First-principles data

1. reaction SiH3N(C(CH3)(NCH3))(CH3)* ⟶ SiH2N(C(CH3)(NCH3))(CH3)* + H* on a NiSi(010) slab terminated by Ni and Si (cell axes ordered b < a < c): rev-vdW-DF2 (remark: it probably has a faster way to split) Si-H distance in the transition state (breaking bond) 2.09 Å, magnitude of the transition state's imaginary frequency (rigid slab) 264 cm-1, net Bader charge on the adsorbate in the transition state -1.23 e, zero-point correction to the forward barrier -0.06 eV
2. Si3H8* → SiH3SiH2SiH2* + H* on CoSi(100) (Co/Si-terminated) with 2.6 nm⁻² of preadsorbed acetylacetonate, 1.56 nm² cell, acac: acetylacetonate: rev-vdW-DF2 Si-H distance in the transition state (breaking bond) 2.57 Å, magnitude of the transition state's imaginary frequency (rigid slab) 433 cm-1, net Bader charge on the adsorbate in the transition state -0.08 e, zero-point correction to the forward barrier -0.06 eV
3. the reaction SiH4* → SiH3* + H* on Si-terminated PtSi(011) (axes b < a < c) precovered with 3.8 CH3 per nm², 1.58 nm² cell: rev-vdW-DF2 Si-H distance in the transition state (breaking bond) 1.69 Å, magnitude of the transition state's imaginary frequency (rigid slab) 275 cm-1, net Bader charge on the adsorbate in the transition state -0.23 e, zero-point correction to the forward barrier -0.04 eV
4. SiHI2* → SiI2* + H* on a RuSi(110) slab (CsCl type, Ru/Si-terminated) with a preadsorbed Si coverage of 10.3 nm⁻², supercell area of 0.97 nm²: rev-vdW-DF2 (remark: the saddle has no imaginary mode on a rigid slab; the barrier may be too low, as DFT didn't follow the whole path) Si-H distance in the transition state (breaking bond) 1.94 Å, net Bader charge on the adsorbate in the transition state -0.62 e, zero-point correction to the forward barrier -0.05 eV